Computed values

thermal ALD of RuAl on Al-terminated RuAl(100) from Ru(EtCp)2, then Al(N(CH3)2)3, then H2, doses: 10 Pa for 2 s then 100 Pa for 10 s then 100 Pa for 10 s, with 5 s purges by a mean-field microkinetic model on optB88-vdW//rev-vdW-DF2 (worse than guessing on published processes) (remark: this model missed its lab check; depends on steps whose barriers are unknown; the model has no sink for the precursor's carbon, so any that stays limits growth; no growth of RuAl, with solid C favoured; that may be false, as this functional puts deposition too far uphill) -> net Al gain per ALD cycle at a substrate temperature of 100 °C 0.00 atoms/nm², net Ru gain per ALD cycle at a substrate temperature of 100 °C 0.00 atoms/nm²
thermal ALD of RhAl on Al/Rh-terminated RhAl(110) from Rh(Me-amd)(CO)2, then Al(CH3)3, doses: 10 Pa for 2 s then 100 Pa for 10 s, with 5 s purges, Me-amd: N,N'-dimethylacetamidinate by a mean-field microkinetic model on rev-vdW-DF2 (worse than guessing on published processes) (remark: this model missed its lab check; growth from the precursor alone may be false; the precursor already loosens a ligand as it lands; the model has no sink for the precursor's carbon, so any that stays limits growth; by-products leave only because the model's crowding weakens their binding; unlimited, CVD-like growth from an endless supply of gas, off the film's composition, with solid C favoured) -> net Al gain per ALD cycle at a substrate temperature of 400 °C 1800 atoms/nm², net Rh gain per ALD cycle at a substrate temperature of 400 °C 47000 atoms/nm²
IrAl film grown by thermal ALD from sequential IrF6 and AlH(CH3)2 exposures, in that order, on Al/Ir-terminated IrAl(110), doses: 10 Pa for 2 s then 100 Pa for 10 s, with 5 s purges by a mean-field microkinetic model on r2SCAN+rVV10//rev-vdW-DF2 (worse than guessing on published processes) (remark: this model missed its lab check; some by-products' volatility is assumed; saturation is unsure, as dense layers rebuild the surface; self-limited growth, off the film's composition, with solid C favoured; not yet steady) -> net Al gain per ALD cycle at a substrate temperature of 100 °C 0.00 atoms/nm², net Ir gain per ALD cycle at a substrate temperature of 100 °C 0.35 atoms/nm²